{"compound": "underdense amorphous InGaZnO₄ of density 4.75 g/cm³", "system": "O atom (bonded to 2 In and 1 Ga; 2.60 Å from the defect) at interstitial H (charge -1; as a hydroxyl; nearest metals In at 2.6 Å, Zn at 2.7 Å, In at 2.7 Å, Ga at 3.0 Å and Ga at 3.1 Å)", "method": "LAK on r2SCAN geometries", "remark": "such values missed their lab check; a learned potential made the glass; metals trap two of the electrons, and in HSE06 such forms are almost never as stable as charge +1", "nuclear quadrupole coupling constant C_Q of ¹⁷O [MHz]": 5.28}